{"formula": "amorphous oxide of Ga and Zn in the atomic ratio 5:1", "case": "O atom (neighbours Ga at 1.84 Å (which has 3 O), Ga at 1.86 Å (4 O), Zn at 1.87 Å (4 O); 2.96 Å from the defect) at an O vacancy (charge 0; the missing O was bonded to 3 Ga; nearest metals Ga at 1.5 Å, Ga at 1.6 Å, Ga at 2.2 Å, Ga at 3.4 Å and Ga at 3.7 Å), 1 eV broadening, energies calibrated against the measured ZnO peak", "xc": "LAK with a full core hole on r2SCAN geometries", "remark": "not checked against measurements; a learned potential made the glass", "O K-edge σ_abs at peak 1 of 2 [Mb]": 1.23, "maximum cross-section σ_max of O K-edge absorption peak 2 of 2 [Mb]": 0.96}
{"formula": "amorphous In-Ga oxide (In:Ga = 1:1)", "case": "In atom (bonded to 5 O; 3.58 Å from the defect) at an O vacancy holding two H (charge +2; as one H on metal and a hydroxyl; the missing O was bonded to 3 Ga; nearest metals Ga at 1.9 Å, Ga at 2.0 Å, Ga at 2.4 Å, In at 3.3 Å and Ga at 3.3 Å)", "xc": "HSE06 on r2SCAN geometries", "remark": "such values missed their lab check, which had only other elements; a learned potential made the glass; the sign means little, as η is near 1", "¹¹⁵In C_Q [MHz]": -383}